Computed values

crystal & space group & system & theory & work function φ [eV] \\
\hline
titanium mercury carbide (Ti$_3$Hg$_2$C$_2$) & No. 166 & (0001) facet & DFT-r2SCAN & 4.39 \\
Sc3Ni7B2 & P63/mmc & (11-24) surface, no spin & DFT-PBEsol & 4.15 \\
Ge2SiP4 & I-42m & (100) surface & DFT-r2SCAN & 5.20 \\
tungsten cobalt germanide (W$_2$Co$_3$Ge) & No. 194 & (0001) facet, no spin & DFT-PBEsol & 4.50 \\
Cu$_3$Te$_2$Se & No. 164 & (0001) facet & DFT-r2SCAN & 5.04 \\
Mg$_2$RhPt$_2$ intermetallic & No. 139 & (112) facet & DFT-PBEsol & 4.43 \\
UCo$_{15}$Ga$_{16}$ intermetallic & No. 225 & (100) facet & DFT-r2SCAN & 4.39 \\
L12 PtAu$_3$ & No. 221 & (221) facet & DFT-r2SCAN & 5.25 \\
KCu$_2$Au$_3$ intermetallic & No. 191 & (11$\bar{2}$1) facet & r²SCAN+rVV10 & 3.93 \\
RuB2-type OsB$_2$ & - & (110) facet & r²SCAN+rVV10 & 5.61 \\
nickel aluminum silicide (Ni$_3$Al$_2$Si$_3$) & No. 59 & (011) facet, no spin & DFT-r2SCAN & 4.70 \\
NiPt$_2$ intermetallic & No. 62 & (010) facet & DFT-r2SCAN & 5.14 \\
CsIr4GaAl2Ge & P4/nmm & (001) surface & r²SCAN+rVV10 & 1.67 \\
half-Heusler MnIrSb & - & (110) facet & DFT-r2SCAN & 4.49 \\
titanium cobalt boride (TiCoB$_3$) & No. 63 & (111) facet, no spin & DFT-r2SCAN & 4.61 \\
MnIr$_2$ intermetallic & No. 63 & (310) facet & DFT-r2SCAN & 4.89 \\